Compound & Symmetry & System & Functional & Remark & Result \\
\hline
Ir$_2$Co$_2$PbGeO$_{12}$ & P31m, #157 & - & DFT (r2SCAN) & doubtful & average DOS within approximately ±0.4 eV of the Fermi level 0.474 states/eV per atom; spin polarization near the Fermi level -37.31 %; largest atomic spin magnetic moment 0.869 μ_B \\
Pt$_4$InP & P4/mmm, #123 & V$_\text{Pt}^{0}$ center, 24-atom simulation cell & DFT (PBEsol) & - & average DOS within approximately ±0.4 eV of the Fermi level 0.340 states/eV per atom \\
Sc$_3$TaCo$_4$ & P4/mmm, #123 & Sc$_\text{Ta}^{0}$ center, 32-atom simulation cell & DFT (r2SCAN) & - & average DOS within approximately ±0.4 eV of the Fermi level 0.395 states/eV per atom; spin polarization near the Fermi level 39.53 %; M$_{tot}$ per cell 7.582 μ_B; largest atomic spin magnetic moment 1.188 μ_B \\
TiNbPd$_2$Si$_2$ & Pmn2$_1$, #31 & As$_\text{Si}$ center (next to 2 Nb, 4 Pd and 3 Ti), 12.5% As doping & DFT (LDA) & doubtful: the average over energy may be far from the value at the Fermi level itself, and can even change the other way & average DOS within approximately ±0.4 eV of the Fermi level 0.600 states/eV per atom \\
VNi$_7$ & P$\bar{6}$m2, #187 & Vac$_\text{Ni}^{0}$ center (site 2 of 3), 24-atom simulation cell & DFT (r2SCAN) & - & average DOS within approximately ±0.4 eV of the Fermi level 1.475 states/eV per atom \\
Fe2TlSe2 & I4/mmm & Co substituting for Fe, 1 in 10 & WC & doubtful: the cells may differ in a second way, such as a distortion that only some of them made, so their differences needn't come from the stated change & average DOS within approximately ±0.4 eV of the Fermi level 0.642 states/eV per atom; spin polarization near the Fermi level -30.56 % \\
Zr$_4$CoNi$_3$Bi$_4$ & P$\bar{4}$3m, #215 & - & DFT (PBEsol) & - & average DOS within approximately ±0.4 eV of the Fermi level 0.635 states/eV per atom; polycrystalline shear modulus in the Voigt-Reuss-Hill approximation 55.72 GPa; modulus of elasticity (Hill average) 144.9 GPa; maximum phonon frequency at Γ (simulation cell) 204.9 1/cm; ν$_H$ 0.300; isotropic aggregate V$_P$ 4.394 km s⁻¹ \\
NbVB$_2$ & I4$_1$md, #109 & - & r²SCAN+D3(BJ) & - & average DOS within approximately ±0.4 eV of the Fermi level 0.312 states/eV per atom \\
TaW$_2$Mo & Pmmm, #47 & V$_\text{W}^{0}$ center (next to 4 Mo and 4 W), 32-atom simulation cell & LAK & - & average DOS within approximately ±0.4 eV of the Fermi level 0.547 states/eV per atom \\
anticotunnite magnesium silicide & - & - & hybrid DFT (HSE06) & - & average DOS within approximately ±0.4 eV of the Fermi level 0.130 states/eV per atom \\
Ba$_2$Sr$_8$Mg & P4/mmm, #123 & V$_\text{Ba}^{0}$ center, 33-atom simulation cell & v2-sregTM & - & average DOS within approximately ±0.4 eV of the Fermi level 1.539 states/eV per atom \\
La$_4$SnSb$_2$ & I$\bar{4}$2d, #122 & Sn$_\text{Sb}^{0}$ center, 28-atom simulation cell & DFT (PBEsol) & - & average DOS within approximately ±0.4 eV of the Fermi level 0.840 states/eV per atom \\